PBEsol ΔSCF on r²SCAN+rVV10 geometries gives a Br atom (bonded to Ti, and to Ir of the surface; one of 3 alike) of intact adsorbed TiBr4 on Ir(111), with a quarter layer of O in fcc hollows (2×2) (coverage 0.98 per nm²) (remark: not checked against measurements; at best metastable, as a reacted form is lower; a bond of the surface opens) a Br 3d5/2 binding energy shift relative to Br bonded to Ti in gas-phase TiBr4 (work function of the adsorbate-free surface added) of -1.71 eV.
HSE06 ΔSCF on r²SCAN+rVV10 geometries predicts that a Br atom (in Br5Ta; bonded to Ta; accepting 2 H bonds from O; one of 5 alike) of reacted TaBr5 (turned into Br5HOTa (with OH from the slab, with no bond to the surface)) on hydroxylated α-Al2O3(0001), with 15.3 bridging OH per nm² (coverage 0.73 per nm²) (remark: not checked against measurements; other products may be lower) has a core-level Br 3d5/2 binding-energy shift relative to Br bonded to Ta in gaseous TaBr5, a mean over 5 such atoms of -2.93 eV.
PBEsol ΔSCF on r²SCAN+rVV10 geometries predicts that a Br atom (in Br4Ti; bonded to Ti, and to Mo of the surface; one of 2 alike) of reacted TiBr4 (split into Br2Ti (on Mo) and 2 × Br (on Mo)) on bare Mo(110) surface (coverage 0.89 per nm²) (remark: not checked against measurements; other products may be lower) has a Br 3d5/2 binding energy shift relative to Br bonded to Ti in gas-phase TiBr4 (work function of the adsorbate-free surface added) of -1.94 eV.